DFT results

compound & space group & case & method & lattice constant a [Å] & unit-cell parameter c [Å] & ρ$_{calc}$ [g/cm³] & average nearest-neighbor distance [Å] & shortest Ru–X distance (X in the first shell) [Å] & longest Ru bond length in the first coordination shell [Å] \\
\hline
FeRuBi$_2$O$_6$ & No. 146 & (0001) in-plane biaxial strain of +2% & PBEsol & 5.730 & 12.85 & 9.146 & 2.089 & 2.033 & 2.035 \\